DFT results

Formula  Symmetry  System  Theory  Remark  Result
Al2Cu3GaSe6 (1 1 -2)  C2  terminated by 3 Cu, with 3 Se, 3 Cu, 3 Se and 3 Al beneath, from the bulk band edges  r²SCAN  -  ionization potential 5.13 eV
holmium aluminum borate  R32  Mg substitutional on Al (MgAl)  r2SCAN with HSE06 band edges  further charges may be stable  emission width at 300 K (electron capture at charge 0) 0.91 eV
CuO7SrV2 (1 0 0)  Pnma  O-terminated, with O and V beneath, from the bulk band edges  HSE  -  electron affinity 6.08 eV
LiTlCl4  C2/m  -  r2SCAN+rVV10  -  volume 23.8 Å³/atom